Calculated properties

r²SCAN+rVV10 with HSE06's edges run on tetragonal CrGe2 in No. 139, partner: GaN(10-10), face: (0 0 1) finished: Schottky barrier for electrons against GaN(10−10) by r2SCAN+rVV10 with HSE06's edges = 1.15 eV, Schottky barrier for holes against GaN(10−10) by r2SCAN+rVV10 with HSE06's edges = 2.10 eV
r²SCAN+rVV10 with HSE06's edges run on orthorhombic ZrTi2Ni in No. 63 finished: Schottky barrier for electrons against GaN(10−10) by r2SCAN+rVV10 with HSE06's edges = 1.21 eV, Schottky barrier for holes against GaN(10−10) by r2SCAN+rVV10 with HSE06's edges = 2.03 eV
r²SCAN+rVV10 with HSE06's edges run on tetragonal WSi2 in I4/mmm finished: Schottky barrier for electrons against GaN(10−10) by r2SCAN+rVV10 with HSE06's edges = 0.95 eV, Schottky barrier for holes against GaN(10−10) by r2SCAN+rVV10 with HSE06's edges = 2.29 eV
r²SCAN+rVV10 with HSE06's edges run on tetragonal Zr2MoIn in No. 123, partner: GaN(10-10), face: (1 1 0) finished: Schottky barrier for electrons against GaN(10−10) by r2SCAN+rVV10 with HSE06's edges = 1.55 eV, Schottky barrier for holes against GaN(10−10) by r2SCAN+rVV10 with HSE06's edges = 1.70 eV
r²SCAN+rVV10 with HSE06's edges run on orthorhombic Zr2ZnIn3 in No. 65, partner: GaN(10-10), face: (1 3 1) finished: Schottky barrier for electrons against GaN(10−10) by r2SCAN+rVV10 with HSE06's edges = 1.23 eV, Schottky barrier for holes against GaN(10−10) by r2SCAN+rVV10 with HSE06's edges = 2.02 eV